Simulation summary

trigonal GaCu6Y2 (space group P-3m1, no. 164) by r2SCAN => bare conduction-electron plasma energy Ep 4.34 eV, lowest bare plasma energy over all polarisations 4.15 eV, first (lowest) plasmon energy 13.56 eV, plasmonic FOM (−Re ε/Im ε) at 633 nm 1.0, solar absorptance αs (opaque) 31 %, visible light transmission (VLT) through a 10 nm film 32 %
triclinic Cu2NiLa (space group P-1, no. 2) by r2SCAN => bare conduction-electron plasma energy Ep 3.30 eV, lowest bare plasma energy over all polarisations 2.78 eV, first (lowest) plasmon energy 11.73 eV, solar absorptance αs (opaque) 43 %, visible light transmission (VLT) through a 10 nm film 24 %, width of the hyperbolic region 0.00 eV
hexagonal Zn3Pt2NiHf3 (space group P-62m, no. 189) by r2SCAN => bare conduction-electron plasma energy Ep 3.82 eV, lowest bare plasma energy over all polarisations 2.99 eV, first (lowest) plasmon energy 14.56 eV, solar absorptance αs (opaque) 41 %, visible light transmission (VLT) through a 10 nm film 19 %, width of the hyperbolic region 0.00 eV
orthorhombic AlIrBa (space group Pnma, no. 62) by r2SCAN => bare conduction-electron plasma energy Ep 3.14 eV, lowest bare plasma energy over all polarisations 2.69 eV, first (lowest) plasmon energy 9.87 eV, plasmonic FOM (−Re ε/Im ε) at 633 nm 0.02, solar absorptance αs (opaque) 44 %, visible light transmission (VLT) through a 10 nm film 28 %